Computed values

- GaBP2 (P-4m2), +1% biaxial strain in the (001) plane: DFT (PBEsol) transverse acoustic velocity vT in polycrystalline form 4.668 km s⁻¹, Debye temperature from elastic constants 613.1 K